Simulation summary

Al2TeSe2 (I4_1md, No. 109) was studied in r2SCAN+rVV10, where its magnetic moment equals 0.00 μB/atom.
Sc9Ni5Ge8 (Immm) was studied in r2SCAN meta-GGA, where its magnetic moment equals 0.00 μB/atom.
Within r2SCAN meta-GGA, hafnium titanium nitride (HfTi2N3) (P-3m1, No. 164) is found to have a shear modulus of 185 GPa and a Young's modulus of 455 GPa.
Zn2AlO2N (Cmc21) (temperature: 300, grain: 20, mass of: Al, mass: 65.4) was studied in Boltzmann equation in r2SCAN, with Al's mass set to 65.4, where its mean lattice thermal conductivity at 300 K by the Boltzmann equation in r2SCAN, with one element's mass changed equals 30.80 W/(m K), its lattice thermal conductivity in its best direction at 300 K by the Boltzmann equation in r2SCAN, with one element's mass changed equals 33.25 W/(m K), its lattice thermal conductivity in its worst direction at 300 K by the Boltzmann equation in r2SCAN, with one element's mass changed equals 27.63 W/(m K), its ratio of the best direction's lattice thermal conductivity to the worst's at 300 K by the Boltzmann equation in r2SCAN, with one element's mass changed equals 1.20, its mean lattice thermal conductivity with one isotope of each element at 300 K by the Boltzmann equation in r2SCAN, with one element's mass changed equals 32.10 W/(m K) and its mean width of the phonons, as a share of their frequency, at 300 K by the Boltzmann equation in r2SCAN, with one element's mass changed equals 1.10 %.